DFT results

Formula; Symmetry; Case; Functional; Electron-phonon coupling strength
TiV3C4; R-3m; spin-orbit: if heavy; linear response in r2SCAN; 0.88
orthorhombic Na5C4S2; Cmcm; -; linear response in PBEsol; 0.47
tetragonal V5WSi2; P-4m2; -; linear response in r2SCAN; 0.98
tetragonal LiZn2GeO4; I-42m; spin-orbit: if heavy; linear response in r2SCAN; 0.69
trigonal ScZrTc4; P-3m1; spin-orbit: if heavy; linear response in r2SCAN; 1.24
cubic ZrB12; Fm-3m; -; linear response in PBEsol; 0.57
orthorhombic ScBe2B; Cmcm; spin-orbit: if heavy; linear response in r2SCAN; 0.54
orthorhombic Sc3C4; Cmcm; spin-orbit: if heavy; linear response in r2SCAN; 0.27